Simulation summary

Formula  Space group  System  Method  Remark  Result
rutile-structured TiO2 with 2 aluminum substituted for titanium and 1 missing oxygen atom per 16 formula units  -  lowest-energy configuration found, (110) film strained 50% of the way to the MoO2 lattice, space group Cm, ideal rutile axes with a ≤ b  LDA  not checked against measurements; the rutile cell can't hold a distortion that may lower it; for one orientation of the dopants; the cell is polar, so this may be a frozen ferroelectric's response; undoped rutile TiO2 comes out much too soft; includes local shifts around the defects  ionic polarisation using formal charges 8.1 μC cm⁻²
CN on Ni/Si-terminated NiSi(111)  -  -  rev-vdW-DF2  this method missed its lab check  formation energy (gas-phase references: CH4, NH3, H2) 2.26 eV
amorphous Al2O3 on an amorphous SiO2 substrate  -  Al atom (bonded to 4 O at 1.68 to 1.89 Å; 1.9 Å from the defect's centre; 0.9 Å into the amorphous Al2O3 from the interface) at an O vacancy (charge +2; 1.2 Å into the amorphous Al2O3 from the interface) in a stack  PBEsol ΔSCF on HSE06 geometries  atoms' shifts narrowly missed their lab check; one small model of the interface; includes a wider rearrangement of the stack; the frozen core made Al's shifts 12% off in test molecules  Al 2p BE shift (reference: mean peak position inside the amorphous Al2O3, defect absent) 2.11 eV; Al 2p initial-state shift with respect to the average binding energy in the interior of the amorphous Al2O3 without the defect 2.00 eV; final-state relaxation component of the aluminum 2p photoemission shift from the average line inside the amorphous Al2O3 before the defect is introduced 0.11 eV
aqueous cleavage of the B-N bond of B(OH)2-NHBH2 (a cluster model of boron nitride) by HF with H3O⁺  -  1 M pre-complexed etchant, +3 explicit H2O, associative route  DLPNO-CCSD(T)/CBS//B3LYP-D4 plus ωB97M-V/SMD solvation  this method missed its lab check  Gibbs free energy of activation ΔG‡ at 25 °C for the greatest climb from the reactants or any previously reached minimum 65.3 kJ mol⁻¹; log10 k (Eyring, per bond, k in s⁻¹, 25 °C, 1 M preassociated etchant) 1.3
m-ZrO2 (111) slab in vacuum (P21/c, 2 cation layers)  -  adsorbate density 4 H2O/49 Å² on each face  HSE06 on r2SCAN+rVV10 geometries  not checked against measurements; sensitive to the arrangement of H; the k-mesh can miss a band edge  IP (average of both sides) 7.25 eV; Eea averaged over the two sides 1.52 eV; calculated band gap (counting any surface states) 5.72 eV
In-O bond breaking by HF(aq) in In2O3 modeled as an InF2(H2O)-OIn(OH)2(H2O) cluster  -  extra explicit waters: 3, etchant: 1 M, path: new group binds to the metal first  PBE0-D3(BJ)/SMD//B3LYP-D4  this method missed its lab check; the change with temperature is unreliable; the metal has fewer neighbors than in many solids, so may react far more easily than its film; the metal may hold too few waters; ωB97M-V's barriers on metals are below measured ones; forms with a further bridge, which can be much lower, were left out  log10 of the per-bond transition state theory rate in s⁻¹ at 80 °C in 1 M etchant 6.3
bond scission of adsorbed SiBr2N(CH3)2 that gives N(CH3)2* and SiBr2* on Si-terminated WSi2(112) with the tetragonal crystal structure  -  -  rev-vdW-DF2  this method missed its lab check  activation barrier relative to the adsorbed reactant 0.22 eV
lone platinum adatom on otherwise adsorbate-free β-Si3N4(0001)  -  -  transition-state theory on HSE06//r2SCAN+rVV10 with r2SCAN+rVV10's prefactor  the same calculation in r2SCAN+rVV10 missed its lab check on barriers; the surface is metastable, as it has a lower form  k_hop per path along the easiest direction (T = 25 °C) 1.7e-22 s⁻¹; k_hop per path along the easiest direction (T = 100 °C) 1.4e-15 s⁻¹; k_hop per path along the easiest direction (T = 250 °C) 1e-07 s⁻¹; k_hop per path along the easiest direction (T = 400 °C) 0.0023 s⁻¹
a-In-Ga-O (cation ratio In:Ga = 1:1)  -  O atom (bonded to 4 In; to 3 In without the defect; 2.75 Å from the defect) at interstitial H (charge +1; as a hydroxyl; nearest metals In at 2.7 Å, Ga at 2.7 Å, In at 2.7 Å, Ga at 2.8 Å and In at 2.9 Å)  LAK on r2SCAN geometries  such values missed their lab check; a learned potential made the glass; includes a lasting rearrangement of the glass  C_Q (e²qQ/h) of ¹⁷O 0.82 MHz
vapor-phase elimination of atomic Cl from WFCl2 to give WFCl  -  -  CCSD(T)//ωB97X-D3(BJ)  not checked against measurements; includes a large, rough spin-orbit shift; a ground state's spin is unsure  bond dissociation energy at 0 K 4.15 eV
the coincidence interface of Al(111) with Al2-terminated α-Al2O3(0001)  -  matched at 3:1 surface cells, rotated by 30°, Al2O3 strained by 2.8% and 2.8%  RPBE  not checked against measurements; an idealized interface; the interface's composition is only metastable  work of cleaving inside the Al, leaving its interfacial layer attached 1.37 J m⁻²
reaction between surface-bound Ta(CH3)3(NH2)Cl2 and one hydrogen adatom to give Ta(CH3)2(NH2)Cl2 and CH4, both adsorbed, on the N-terminated (10-11) face of epsilon-phase TaN  -  -  harmonic transition-state theory on optB88-vdW//rev-vdW-DF2  the same calculation in rev-vdW-DF2 missed its lab check on barriers; a bond is so stretched that an adsorbate may be little more than its pieces; a pose with a barely broken bond is lower; the barrier may be far too high, as the path may not begin at the reactant's lowest pose; the path may not begin at the reactant's pose  log10 of the forward reaction rate per site in s⁻¹ at unit coverages and 200 °C -2.3; log10 of the forward reaction rate per site in s⁻¹ at unit coverages and 300 °C 0.5; log10 of the forward reaction rate per site in s⁻¹ at unit coverages and 400 °C 2.5
4H-SiC  P63mc  O_i–Cl_C complex, 4H, C(k) site, q = 0, S = 1/2, approx. Cs symmetry  HSE06  -  integrated spin density summed over all C sites 0.29 electrons; integrated spin density summed over all Cl sites 0.02 electrons; integrated spin density summed over all O sites 0.00 electrons; integrated spin density summed over all Si sites 0.69 electrons
gaseous SnCl3(O2CH)  -  name: trichloro(formato)tin  ωB97M-V without VV10//ωB97X-D3(BJ)  not checked against measurements  mean static electronic polarizability volume α′ 14.1 Å^3
polar orthorhombic (Pca21) Hf0.25Zr0.75O2 with Ca on 3.12% of the cation sites and compensating vacancies on 1.56% of the O sites  -  0 GPa, Zr24Hf7CaO63 quasirandom supercell, single configuration  HSE06  not checked against measurements  mean electronic dielectric constant 4.56
reaction Ir(acac)3* → Ir(CH3C(O)CHC(CH2)O)(acac)2* + H* on Si-terminated IrSi(011) (axes b < a < c)  -  acac: acetylacetonate  optB88-vdW//rev-vdW-DF2  this method puts whole depositions too far uphill  ΔrE for separately adsorbed species -1.27 eV